{"formula": "TiMo2NbTe3Se5", "sg": "No. 6", "xc": "rev-vdW-DF2", "density of electronic states g(E) within roughly 0.4 eV on either side of the Fermi level [states/eV per atom]": 0.648, "mixing energy relative to TiMo2NbSe8 and TiMo2NbTe8 in the Pmm2 structure [meV/atom]": 8.413}
{"formula": "Rb2PdI2Br4", "sg": "No. 139", "case": "neutral missing Br atom, 36 atoms per supercell, pure elements as reference", "xc": "r²SCAN", "E_form [eV]": 1.32}
{"formula": "Co2AgAl2", "sg": "No. 160", "xc": "PBEsol", "density of electronic states g(E) within roughly 0.4 eV on either side of the Fermi level [states/eV per atom]": 0.856, "spin polarization P close to the Fermi level [%]": -37.82, "maximum site-projected spin moment [μ_B]": 1.100}
{"formula": "NbAu2", "sg": "No. 191", "case": "(11-20) slab, 4.6 Å thick film", "xc": "r²SCAN", "surface energy γ [J/m²]": 1.44}
{"formula": "CsAlH2", "sg": "No. 63", "case": "(100) slab, 8.9 Å thick film", "xc": "HSE06", "computed band-gap energy [eV]": 0.35}
{"formula": "Ge5Si4C", "sg": "No. 44", "case": "Al-for-Si substitution (site 1 of 4), substituted fraction x = 1/20", "xc": "PBEsol", "energy of substitution [eV]": -0.24}
{"formula": "IrCuIn4", "sg": "No. 69", "case": "Fe-for-Cu substitution, substituted fraction x = 1/4", "xc": "PBEsol", "density of electronic states g(E) within roughly 0.4 eV on either side of the Fermi level [states/eV per atom]": 0.550, "spin polarization P close to the Fermi level [%]": -8.78, "total magnetization of the cell [μ_B]": 2.403, "maximum site-projected spin moment [μ_B]": 2.431}
{"formula": "Pd5BiSe", "sg": "P4/mmm", "case": "Pb substituting for Bi, 1 in 4", "xc": "PBEsol", "remark": "doubtful: the average over energy may be far from the value at the Fermi level itself, and can even change the other way", "density of electronic states g(E) within roughly 0.4 eV on either side of the Fermi level [states/eV per atom]": 0.603}
{"formula": "SrCaAg2", "sg": "P4/mmm", "case": "(110) surface, 8.0 Å film", "xc": "HSE06", "vacuum work function [eV]": 2.70}
{"formula": "RuRh4Pt4", "sg": "I4/mmm", "case": "(100) surface, 16.3 Å film", "xc": "rMS-RPBEl", "density of electronic states g(E) within roughly 0.2 eV on either side of the Fermi level [states/eV per atom]": 1.420}
{"formula": "Nb2PtSi2", "sg": "No. 127", "case": "neutral missing Si atom, 30 atoms per supercell, pure elements as reference", "xc": "HSE06", "remark": "doubtful: it includes the strain energy of another functional's geometry", "E_form [eV]": 1.97}
{"formula": "Fe2O3 (iron sesquioxide)", "case": "slab cut parallel to the (100) plane, thickness: approx. 10 Å", "xc": "r²SCAN", "magnetization M [μB/atom]": 1.22}
{"formula": "LiH2OCl", "sg": "Pmma", "case": "P substituting for O, 1 in 8", "xc": "BLYP", "remark": "doubtful: it includes the strain energy of another functional's geometry", "energy of substitution [eV]": 5.19}
{"formula": "Ni4AgAl5", "sg": "No. 123", "case": "(110) slab, 8.1 Å thick film", "xc": "BEEF-vdW", "remark": "doubtful: it includes the strain energy of another functional's geometry", "surface energy γ [J/m²]": 1.48}
{"formula": "IrCoRhAl4", "sg": "Amm2", "xc": "r²SCAN", "mean separation ⟨d⟩ between cobalt and its 12 closest neighbors [Å]": 2.626}
{"formula": "Ba2Ir3O9", "sg": "No. 197", "xc": "vdW-DF", "remark": "doubtful: it includes the strain energy of another functional's geometry", "enthalpy of formation [eV/atom]": -1.71}